random bcc W0.75Re0.25 alloy / r2SCAN / ⟨q_Bader(W)⟩ 0.18 e / ⟨q_Bader(Re)⟩ -0.53 e